Simulation summary

Ag2W2O7 (space group P-1) by DFT-r2SCAN -> theoretical band gap 2.54 eV